DFT results

[r2SCAN] TmHF2 (space group No. 164): formation energy = -3.12 eV/atom
[r2SCAN] ScTeS (space group No. 2): formation energy = -1.49 eV/atom
[HSE06+D3] SbSiSe3 (space group No. 14): formation energy = -0.35 eV/atom
[r2SCAN+rVV10] SnBi8Se (space group No. 79): formation energy = -0.03 eV/atom
[r2SCAN+rVV10] YS2 (space group P21/c): formation energy = -2.04 eV/atom
[r2SCAN] Na5AgAl2F12 (space group No. 146): formation energy = -3.21 eV/atom
[r2SCAN] Ga2AlO4 (space group Imma): formation energy = -2.19 eV/atom
[r2SCAN] hafnium nitride (HfN) (space group No. 194): formation energy = -1.92 eV/atom; vs expt.: HfN (B1, Fm-3m): formation enthalpy -88.2 kcal/mol (298 K)